First-principles data

GW (G0W0 from PBEsol) run on TiSiC₂ (space group P6₃mc), (0001) in-plane biaxial strain of -2% finished: computed min. direct gap = 1.238 eV
GGA-PBEsol run on RbInPdO₃ (space group Imm2) finished: enthalpy of formation = -0.89 eV per atom
r²SCAN run on Ir₂Co₃ (space group Immm), -2.25% (001) biaxial strain, out-of-plane dimension fixed finished: DOS near E_F (about ±0.2 eV) = 1.019 states/eV per atom, spin polarisation of the electronic states near the Fermi level = -34.06 %, largest local spin magnetic moment μ_spin = 1.935 Bohr magnetons
PET-OMat-S (machine-learned potential) run on Ca₅ZnO₆ (space group P6̄m2), (0001) in-plane biaxial strain of +3% finished: strain energy = 13.23 meV/atom, mean in-plane stress σ_∥ (positive = tensile) = 4.085 GPa
GGA-PBEsol run on 4H-GeC, (0001) in-plane biaxial strain of +2% (remark: without LO-TO splitting) finished: highest phonon wavenumber at q = 0 (without LO–TO splitting) = 756 cm^-1
DFT-LDA run on Mo₂Ta₂Se₃Te₅, 2D sheet finished: DOS near E_F (about ±0.2 eV) = 0.426 states/eV per atom
GGA-PBE run on ScGa₂AlO₆ (space group R3) finished: V/N = 10.2 Å3/atom
PET-OMat-S (machine-learned potential) run on Cr₄AlSnC₂ (space group P6̄m2), (0001) in-plane biaxial strain of +1.2% finished: strain energy = 2.652 meV/atom, mean in-plane stress σ_∥ (positive = tensile) = 2.923 GPa